Computed values

triclinic CoLaN3 in P-1
functional: r2SCAN
spacing between the uppermost valence band and the next one of like spin: 0.03 eV